DFT results

Formula & Symmetry & Case & Method & Remark & Result \\
\hline
*CH2CCCH2CHC → *CH2CCCHCHC + *H over Ir(211) & - & - & rev-vdW-DF2 & this method missed its lab check & activation barrier from the adsorbed reactant 1.10 eV \\
sinoite (disilicon dinitride oxide) & - & aluminum–vacancy complex (AlSi–VN), charge +1, spin 1/2, about C1 symmetry & HSE06 & this charge is never the stable one; not fully relaxed & net spin on all the Al atoms 0.02 electrons; net spin on all the N atoms 0.24 electrons; net spin on all the O atoms 0.09 electrons; net spin on all the Si atoms 0.66 electrons \\
TaCoSi & Pnma & r2SCAN structure, axes b < a < c & r2SCAN + Boltzmann transport with a constant mean free path & this method missed its lab check; the mean Hall coefficient's sign depends on the scattering that is assumed; the bands' parts of the mean Hall coefficient nearly cancel, so unequal scattering could change even its sign & ordinary weak-field Hall coefficient at 295 K (negative if electron-like) (field along a) -13.0 ×10⁻¹⁰ m³/C; ordinary weak-field Hall coefficient at 295 K (negative if electron-like) (field along b) 11.7 ×10⁻¹⁰ m³/C; ordinary weak-field Hall coefficient at 295 K (negative if electron-like) (field along c) 13.6 ×10⁻¹⁰ m³/C; ordinary weak-field Hall coefficient at 295 K (negative if electron-like) (averaged over directions) 4.09 ×10⁻¹⁰ m³/C \\
amorphous ternary oxide containing indium and zinc in a mole ratio of 1 to 3 & - & Zn atom (bonded to 4 O; 3.98 Å from the defect) at an O vacancy (charge 0; the missing O was bonded to 1 In and 3 Zn; nearest metals In at 1.7 Å, Zn at 1.8 Å, Zn at 1.9 Å, Zn at 2.3 Å and Zn at 3.4 Å) & r2SCAN & not checked against measurements; a learned potential made the glass; with the core hole its sign may differ & initial-state Zn 1s binding-energy shift (relative to its element's mean in the defect-free film) -0.24 eV; initial-state Zn 1s binding-energy shift (relative to the same atom without the defect) 0.10 eV \\
Al adatom on free-standing 1H-WSe2 monolayer with a W monovacancy & - & - & r2SCAN+rVV10 & this method missed its lab check & binding energy (at its deepest site, against the free atom, positive if bound) 6.91 eV; energy relative to bulk Al (at its deepest site) -3.17 eV; energy relative to an adatom on the pristine sheet (at its deepest site) -5.95 eV \\
amorphous phase of In-Ga-Zn-O with 1:3:2 cation stoichiometry & - & Ga atom (bonded to 4 O; 3.96 Å from the defect) at an O vacancy holding one H (charge -1; as H on metal; the missing O was bonded to 2 In, 1 Ga and 1 Zn; nearest metals Ga at 1.8 Å, In at 1.9 Å, Zn at 2.6 Å, In at 3.0 Å and Ga at 3.6 Å) & HSE06 on r2SCAN geometries & such values missed their lab check; a learned potential made the glass; it may ionize in a larger cell; metals trap two of the electrons, and in HSE06 such forms are almost never as stable as charge +1 & quadrupole coupling C_Q of ⁷¹Ga -21.3 MHz \\
Ta3B2 & P4/mbm & - & PBEsol & not checked against measurements & product ρλ of resistivity and mean free path (constant mean free path, along a) 17.2 ×10⁻¹⁶ Ω m²; product ρλ of resistivity and mean free path (constant mean free path, along c) 11.0 ×10⁻¹⁶ Ω m²; product ρλ of resistivity and mean free path (constant mean free path, averaged over directions) 14.5 ×10⁻¹⁶ Ω m² \\
(01-12) InF3 & - & reaction In* + 3 F* + HBr(g) → In vacancy + InF2Br(g) + HF(g) at a top In atom (originally bonded to 6 F), 1.17 nm² cell & ωB97M-V//r2SCAN+rVV10 & r2SCAN+rVV10 missed its lab check on which materials etch & overall reaction energy per atom removed 3.99 eV \\
N occupying the oxygen site in amorphous 4:2:3 In-Ga-Zn oxide & - & at an O site originally bonded to Ga at 1.85 Å, In at 2.09 Å, In at 2.14 Å & r2SCAN & a learned potential made the glass; not checked against measurements, and a related check on crystals missed; a single hole may be bound too weakly; one site in one model & transition level below conduction band (+1/0) 1.00 eV; transition level above valence band (+1/0) 0.12 eV \\
amorphous Ta2O5 with 4.7 OH per 100 Å² of surface & - & reaction O-H* + Ru(dmbd)(CO)3 → O-Ru(CO)3(dmbd·H)* (Ru(dmbd)(CO)3 = tricarbonyl(2,3-dimethylbutadiene)ruthenium), 1.27 nm² cell & r2SCAN+rVV10 & not checked against measurements; one patch of a glass that a learned potential made; the slab has a lower form & reaction energy (from the separated reactants to the adsorbed products, with the surface annealed) -1.24 eV \\
isolated neutral Be–Te atom pair & - & lowest electronic state found, positive if the Te end is positive & scalar-relativistic r2SCAN & - & dipole moment (0.125 Å apart) 3.02 D; dipole moment (0.15 Å apart) -0.92 D; dipole moment (0.2 Å apart) -0.47 D; dipole moment (0.25 Å apart) -0.38 D; dipole moment (0.3 Å apart) -0.53 D; dipole moment (0.35 Å apart) -1.00 D \\
wurtzite-type AlN with yttrium substituted on 41.7% of the cation sites & - & stress-free, one quasi-random Al28Y20N48 cell, uniform polarization reversal through the layered hexagonal structure & r2SCAN+rVV10 & this method missed its lab check; real films switch at far lower fields & intrinsic coercive field from the path's steepest slope (forward) 15.7 MV/cm; intrinsic coercive field from the path's steepest slope (backward) 18.9 MV/cm \\